compound, space group, method, result
Cs₂NaTeBr₆, I4/mmm, r²SCAN+rVV10, crystal density 4.07 g cm⁻³; atomization energy per atom 2.70 eV atom⁻¹
CuCdF₄, I4/mcm, r2SCAN meta-GGA, maximum local magnetic moment 0.76 μ_B; spontaneous magnetization 0.00 T; ferromagnetic stabilization energy relative to the lowest competing magnetic order -2 meV per magnetic atom
K₂Mn₃CuP₃, Ama2, r2SCAN meta-GGA, maximum local magnetic moment 3.79 μ_B; spontaneous magnetization 0.00 T; ferromagnetic stabilization energy relative to the lowest competing magnetic order -439 meV per magnetic atom
La2Be2TiO7, C2/c, DD-r²SCANH with spin-orbit coupling, "DD-r²SCANH direct–fundamental gap difference E_g,dir − E_g 0.00 eV"